compound; symmetry; case; functional; remark; result
Dy2O3; Ia-3; interstitial Fe; HSE06; "a lower state may be missing; this method missed its lab check on levels"; emission FWHM at 300 K for hole capture in charge state +1 0.64 eV
first intermediate in the aqueous cleavage of the Si-Si bond of SiH(OH)2-SiH3 (a cluster model of silicon) by OH⁻ with N(CH3)4⁺; -; "3 further explicit waters, etchant at 1 mol/L, its parts already together, associative path; at this point: adduct"; ωB97M-V/SMD//B3LYP-D4; -; "bond order (Wiberg) of the Si–Si linkage to the departing fragment 0.88; central Si atomic charge (IAO) 1.25 e; IAO charge on the leaving Si 0.24 e"
pristine Pt(111); -; ordered monolayer of the sulfonic acid C10H5F17O3S (R-SO3H → RSO3* + ½ H2, R = 1H,1H,2H,2H-perfluorodecyl), 3.75 molecules per nm², 1 per cell; rev-vdW-DF2; "this kind of calculation missed its lab check; includes a rearrangement of the surface"; coating thickness t (highest atom of the surface before coating to highest atom of the monolayer, H ignored) 15.3 Å
porous organosilicate glass (SiCOH) with two methyl groups to three Si (modelled as Si27C18O45H54); -; reaction Si-CH3 + HBr → Si-Br + CH4 of one molecule with one Si-CH3 bond, at one 1.84 Å bond picked as typical, with the attacked Si bonded to 3 O and 1 C, and the leaving C to 3 H and 1 Si at angles of 110°, 110° and 112° to the bond; transition-state theory on r2SCAN+rVV10; "not checked against measurements; the glass is a bond-switching model; no tunnelling or back reaction"; "log10 of the pre-exponential factor in s⁻¹ at 25 °C, including the zero-point contribution 11.9; log10(k/s⁻¹) at 400 °C, with the molecule already next to the bond -2.3; log10 of the number of reactions per bond per second at 400 °C when equilibrated with the gas at 1 bar -7.0; log10 of the pre-exponential factor in s⁻¹ at 400 °C, including the zero-point contribution 12.2; log10(k/s⁻¹) at 900 °C, with the molecule already next to the bond 3.9; log10 of the number of reactions per bond per second at 900 °C when equilibrated with the gas at 1 bar -1.5"
rutile (TiO2); -; Os atom occupying a Ti lattice site, net spin 2 μB at charge +2 and 3 μB at charge +1; DD-r2SCAN + one-dimensional multiphonon theory with HSE06 coupling; "depends on the cell's size; other routes probably dominate; depends on where the coupling is taken; such values missed their lab check badly, and real capture can be far faster"; σn (direct multiphonon, 300 K, q = +2) 1.3e-22 cm²
wurtzite AlN; -; Sc atom occupying an Al lattice site neighboring a Hf atom occupying an Al lattice site, charge 0, spin 1/2, about C1 symmetry, nucleus: Al with 4 N at 1.88 to 1.89 Å, 5.32 Å from the atom with the most spin; HSE06; -; "²⁷Al quadrupolar coupling constant 1.79 MHz; nuclear quadrupole coupling asymmetry η 0.57; net unpaired spin inside the atomic Voronoi polyhedron 0.005 electrons; Ns↑ − Ns↓ in the atom's PAW sphere 0.002 electrons; net p-electron spin within the atom's projector augmented-wave sphere 0.002 electrons"
NH3-assisted hydrolysis of the Si–N bond in the silicon nitride cluster model Si(NH2)2F-N(SiH3)2 in aqueous solution; -; 3 further explicit waters, etchant at 1 mol/L, an alternative to the lowest path found, associative path; LC-ωPBE-D3(BJ)/SMD//B3LYP-D4; "this method missed its lab check; ωB97M-V's Si-N barriers are far below those from measured etch rates"; Gibbs free energy barrier at 25 °C (largest rise from the reactants or any preceding minimum) 80.8 kJ/mol
clean Si(111)-2x2, adatom model; -; "reaction B(CH3)3(g) → B(CH3)2* + CH3* (dissociative adsorption; B(CH3)2 goes to the Si rest atom and CH3 to the Si adatom) at an adatom and the nearest rest atom (bare Si and bare Si), 1.54 nm² cell"; RPBE//r2SCAN+rVV10; not checked against measurements; "precursor-state adsorption energy before reaction (negative = bound) 0.18 eV; reaction energy from separated reactants to product -0.93 eV"